VMo2CoP4 [P-3m1]; r2SCAN; d ln μ/d ln V of the magnetic moment μ: 9.64; bulk modulus −V(∂P/∂V): 180 GPa